hexagonal Zr5Sb3P [P63/mcm], r2SCAN-optimized geometry | DFT-HSE06 | ρλ along the a axis at constant λ 23.8 ×10⁻¹⁶ Ω m² | resistivity–mean free path product for transport along c, constant-λ approximation 16.0 ×10⁻¹⁶ Ω m² | ρλ product (constant mean free path, from the direction-averaged conductivity) 20.5 ×10⁻¹⁶ Ω m²
PdTeI [P42/mmc], r2SCAN structure | DFT-PBEsol (remark: without dispersion, so weakly bound layers or chains may lie too far apart) | ρλ along the a axis at constant λ 140 ×10⁻¹⁶ Ω m² | resistivity–mean free path product for transport along c, constant-λ approximation 10.1 ×10⁻¹⁶ Ω m² | ρλ product (constant mean free path, from the direction-averaged conductivity) 26.4 ×10⁻¹⁶ Ω m²
tetragonal AlCuPt2 [P4/mmm], r2SCAN-optimized geometry | DFT-PBEsol | ρλ along the a axis at constant λ 25.0 ×10⁻¹⁶ Ω m² | resistivity–mean free path product for transport along c, constant-λ approximation 16.4 ×10⁻¹⁶ Ω m² | ρλ product (constant mean free path, from the direction-averaged conductivity) 21.3 ×10⁻¹⁶ Ω m²
tetragonal In8RhLa2 [P4/mmm], r2SCAN-optimized geometry | DFT-PBEsol | ρλ along the a axis at constant λ 14.5 ×10⁻¹⁶ Ω m² | resistivity–mean free path product for transport along c, constant-λ approximation 33.6 ×10⁻¹⁶ Ω m² | ρλ product (constant mean free path, from the direction-averaged conductivity) 17.9 ×10⁻¹⁶ Ω m²
hexagonal AlTi2N [P63/mmc] | LAK (remark: not checked against measurements) | ρλ along the a axis at constant λ 13.2 ×10⁻¹⁶ Ω m² | resistivity–mean free path product for transport along c, constant-λ approximation 14.5 ×10⁻¹⁶ Ω m² | ρλ averaged over directions at constant λ 13.6 ×10⁻¹⁶ Ω m²
Pt7Cu [Fm-3m], r2SCAN structure | DFT-PBEsol | ρ₀λ product (constant mean free path approximation) 4.92 ×10⁻¹⁶ Ω m²
Sc3Ni4Si4 [Immm], r2SCAN structure, axes a < b < c | DFT-r2SCAN | ρλ along the a axis at constant λ 16.6 ×10⁻¹⁶ Ω m² | ρλ along the b axis at constant λ 32.7 ×10⁻¹⁶ Ω m² | resistivity–mean free path product for transport along c, constant-λ approximation 21.4 ×10⁻¹⁶ Ω m² | ρλ product (constant mean free path, from the direction-averaged conductivity) 21.8 ×10⁻¹⁶ Ω m²
CaAu2Ge2 [I4/mmm], r2SCAN structure | DFT-r2SCAN | ρλ along the a axis at constant λ 17.5 ×10⁻¹⁶ Ω m² | resistivity–mean free path product for transport along c, constant-λ approximation 10.5 ×10⁻¹⁶ Ω m² | ρλ product (constant mean free path, from the direction-averaged conductivity) 14.3 ×10⁻¹⁶ Ω m²
NP-SnPtLa, at the r2SCAN equilibrium geometry, lattice constants ordered b < a < c | r2SCAN + spin-orbit coupling | ρλ along the a axis at constant λ 34.5 ×10⁻¹⁶ Ω m² | ρλ along the b axis at constant λ 13.2 ×10⁻¹⁶ Ω m² | resistivity–mean free path product for transport along c, constant-λ approximation 33.9 ×10⁻¹⁶ Ω m² | ρλ product (constant mean free path, from the direction-averaged conductivity) 22.4 ×10⁻¹⁶ Ω m²
orthorhombic Ga2NiSc [Cmcm], crystal structure from r2SCAN, cell edges a, c, b in order of increasing length | DFT-HSE06 | ρλ along the a axis at constant λ 11.4 ×10⁻¹⁶ Ω m² | ρλ along the b axis at constant λ 17.8 ×10⁻¹⁶ Ω m² | resistivity–mean free path product for transport along c, constant-λ approximation 18.7 ×10⁻¹⁶ Ω m² | ρλ product (constant mean free path, from the direction-averaged conductivity) 15.2 ×10⁻¹⁶ Ω m²
Pd5CdP [P4/mmm], r2SCAN structure | DFT-HSE06 | ρλ along the a axis at constant λ 18.0 ×10⁻¹⁶ Ω m² | resistivity–mean free path product for transport along c, constant-λ approximation 14.1 ×10⁻¹⁶ Ω m² | ρλ product (constant mean free path, from the direction-averaged conductivity) 16.5 ×10⁻¹⁶ Ω m²
monoclinic PdBa2P3 [P21/c], r2SCAN-optimized geometry with lattice parameters a < b < c | DFT-HSE06 (remark: without dispersion, so weakly bound layers or chains may lie too far apart) | ρλ product (constant mean free path, from the direction-averaged conductivity) 50.5 ×10⁻¹⁶ Ω m²